Simulation summary

[HSE] an N vacancy with added O near the interface of SiO2 on Si3N4 (model 2), 0.0 Å into the amorphous Si3N4 from interface 1 (remark: one site in one model; this method missed its lab check): transition level above valence band of amorphous Si3N4 (+1/0) = 1.99 eV, transition level above valence band of amorphous Si3N4 (0/-1) = 2.86 eV